Simulation summary

| compound | space group | system | functional | remark | result |
|---|---|---|---|---|---|
| tetragonal MnGaGe | #129 | - | PBEsol+DMFT | - | largest paramagnetic-state d-shell local moment at long times 2.486 Bohr magnetons; largest equal-time local magnetic moment of any d shell 2.949 Bohr magnetons |
| Cu2Sb-type MnAlGe | P4/nmm | Mg substituting for Al, 1 in 8 | PBEsol+DMFT | - | largest paramagnetic-state d-shell local moment at long times 1.980 Bohr magnetons; largest equal-time local magnetic moment of any d shell 2.591 Bohr magnetons |
| orthorhombic barium vanadium sulfide | - | (110) facet, 5.7 Å thick | PBEsol+DMFT | - | largest paramagnetic-state d-shell local moment at long times 0.739 Bohr magnetons; largest equal-time local magnetic moment of any d shell 1.837 Bohr magnetons; QP mass enhancement 1.708 |
| NiTaO4 | I41md | - | PBEsol+DMFT | - | largest paramagnetic-state d-shell local moment at long times 0.932 Bohr magnetons; largest equal-time local magnetic moment of any d shell 1.360 Bohr magnetons |
| tetragonal YMnFeSi2 | #119 | (100) facet, 5.8 Å thick | PBEsol+DMFT | - | largest paramagnetic-state d-shell local moment at long times 2.902 Bohr magnetons; largest equal-time local magnetic moment of any d shell 3.175 Bohr magnetons |
| orthorhombic dichromium boride (Cr2B) | #70 | - | PBEsol+DMFT | - | largest paramagnetic-state d-shell local moment at long times 0.204 Bohr magnetons; largest equal-time local magnetic moment of any d shell 1.915 Bohr magnetons; QP mass enhancement 1.251 |
| monoclinic Fe2Pt2PdNi2 | #12 | - | PBEsol+DMFT | - | largest paramagnetic-state d-shell local moment at long times 2.665 Bohr magnetons; largest equal-time local magnetic moment of any d shell 2.865 Bohr magnetons |
| tetragonal Ba2Ti5O9 | #123 | neutral H interstitial, cell size N_atoms = 32 | PBEsol+DMFT | - | largest paramagnetic-state d-shell local moment at long times 0.219 Bohr magnetons; largest equal-time local magnetic moment of any d shell 1.442 Bohr magnetons |
| orthorhombic CrAl | #74 | (110) facet, 3.7 Å thick | PBEsol+DMFT | - | largest paramagnetic-state d-shell local moment at long times 0.497 Bohr magnetons; largest equal-time local magnetic moment of any d shell 2.105 Bohr magnetons; QP mass enhancement 1.410 |
| YNiZn3 | P21/m | - | PBEsol+DMFT | - | largest paramagnetic-state d-shell local moment at long times 0.045 Bohr magnetons; largest equal-time local magnetic moment of any d shell 0.918 Bohr magnetons; QP mass enhancement 1.069 |
| tetragonal Hf2Ni2GaSb | #122 | - | PBEsol+DMFT | - | largest paramagnetic-state d-shell local moment at long times 0.000 Bohr magnetons; largest equal-time local magnetic moment of any d shell 1.006 Bohr magnetons |
| L12 CrPt3 | Pm-3m | Al substituting for Cr, 1 in 8 | PBEsol+DMFT | - | largest paramagnetic-state d-shell local moment at long times 3.645 Bohr magnetons; largest equal-time local magnetic moment of any d shell 3.860 Bohr magnetons |
| Cu2ZnGeTe4 | I-4 | Co substituting for Cu (site 2 of 2), 1 in 10 | PBEsol+DMFT | - | largest paramagnetic-state d-shell local moment at long times 1.910 Bohr magnetons; largest equal-time local magnetic moment of any d shell 2.000 Bohr magnetons |
| Fe6CoNi | P4/mmm | - | PBEsol+DMFT | - | largest paramagnetic-state d-shell local moment at long times 2.015 Bohr magnetons; largest equal-time local magnetic moment of any d shell 2.458 Bohr magnetons |
| CuCoGaO4 | Imma | Pb substituting for Co, 1 in 4 | PBEsol+DMFT | not the ground state | largest paramagnetic-state d-shell local moment at long times 3.836 Bohr magnetons; largest equal-time local magnetic moment of any d shell 3.857 Bohr magnetons |
| TiGa2 | - | film with its surfaces parallel to the (001) planes, ca. 12 Å thick | PBEsol+DMFT | - | largest paramagnetic-state d-shell local moment at long times 0.163 Bohr magnetons; largest equal-time local magnetic moment of any d shell 1.654 Bohr magnetons; QP mass enhancement 1.169 |
| tetragonal iron distannide (FeSn2) | #140 | Nb substituting for Fe, with 25% niobium | PBEsol+DMFT | not the ground state | largest paramagnetic-state d-shell local moment at long times 2.029 Bohr magnetons; largest equal-time local magnetic moment of any d shell 2.391 Bohr magnetons |
| NiAs-type vanadium monosulfide | #194 | - | PBEsol+DMFT | - | largest paramagnetic-state d-shell local moment at long times 0.498 Bohr magnetons; largest equal-time local magnetic moment of any d shell 1.971 Bohr magnetons; QP mass enhancement 1.531 |
| monoclinic RuAgO4 | #15 | - | PBEsol+DMFT | - | largest paramagnetic-state d-shell local moment at long times 0.257 Bohr magnetons; largest equal-time local magnetic moment of any d shell 1.677 Bohr magnetons |
| tetragonal CrMnAl | #107 | (100) facet, 5.7 Å thick | PBEsol+DMFT | doubtful: the cell's symmetry or starting geometry may have kept it from a lower structure | largest paramagnetic-state d-shell local moment at long times 1.244 Bohr magnetons; largest equal-time local magnetic moment of any d shell 2.349 Bohr magnetons |
| monoclinic FeTeO3F | #14 | (001) facet, 12.3 Å thick | PBEsol+DMFT | not the ground state | largest paramagnetic-state d-shell local moment at long times 4.726 Bohr magnetons; largest equal-time local magnetic moment of any d shell 4.752 Bohr magnetons |
| tetragonal YMn2Al2C | #123 | Ge substituting for C, substitution level 1/4 | PBEsol+DMFT | - | largest paramagnetic-state d-shell local moment at long times 2.277 Bohr magnetons; largest equal-time local magnetic moment of any d shell 2.808 Bohr magnetons |
| MnSb2 | Pa-3 | (001) surface, 12.9 Å film | PBEsol+DMFT | - | largest paramagnetic-state d-shell local moment at long times 2.836 Bohr magnetons; largest equal-time local magnetic moment of any d shell 3.138 Bohr magnetons |
| Hf2MnRh | - | (110) film, about 9 Å thick, with Ir for the outermost Mn | PBEsol+DMFT | - | largest paramagnetic-state d-shell local moment at long times 0.250 Bohr magnetons; largest equal-time local magnetic moment of any d shell 1.842 Bohr magnetons; QP mass enhancement 1.088 |